DFT results

compound	symmetry	case	functional	remark	result
HZO (HfZrO4)	Pc	hafnium-site iron (Fe_Hf), total magnetic moment 5 μB for q = -1 and 4 μB for q = -2	r2SCAN + one-dimensional multiphonon theory with HSE06 coupling	the host also self-traps holes; other routes probably dominate; such values missed their lab check badly, and real capture can be far faster	direct multiphonon capture cross-section at 300 K (hole capture at charge -2) 3.9e-24 cm²
diamond cubic Si	Fd-3m	Zn on Si's site next to interstitial Co, net spin 0 μB at charge +1 and 1 μB at charge 0	HISS + one-dimensional multiphonon theory with HSE06 coupling	may be a broken-symmetry spin state; the spin is unsure; from an extrapolated curve; such values missed their lab check badly, and real capture can be far faster	direct multiphonon capture cross-section at 300 K (hole capture at charge 0) 3.3e-14 cm²
hexagonal gallium nitride	-	calcium-vacancy pair (Ca_Ga–V_Ga), total magnetic moment 1 μB for q = +1 and 0 μB for q = 0	r2SCAN + one-dimensional multiphonon theory with HSE06 coupling	the same atoms are lower as another defect; from an extrapolated curve; depends on where the coupling is taken; such values missed their lab check badly, and real capture can be far faster	direct multiphonon capture cross-section at 300 K (hole capture at charge 0) 2.7e-14 cm²
4H-silicon carbide	-	phosphorus-vacancy pair (P_Si–V_Si), h and k Si sites, moment 3 μB for q = 0 and 2 μB for q = -1, metastable structure for q = -1	DD-r2SCAN + one-dimensional multiphonon theory with HSE06 coupling	the spin is unsure; from an extrapolated curve; other routes probably dominate; such values missed their lab check badly, and real capture can be far faster	direct multiphonon capture cross-section at 300 K (electron capture at charge 0) 6.8e-23 cm²